First-principles data

The removal of one surface atom as PI3(g) on I-covered InP(110) at a coverage of 5.4 I atoms/nm², starting from the clean surface (surface unit cell of 1.47 nm²) was studied in RPBE//r²SCAN+rVV10 (remark: not checked against measurements; a rebuilt layer, which a real surface needn't reach; an upper bound), where its removal energy of the most easily removed site found, with surface species providing any ligands equals 2.16 eV.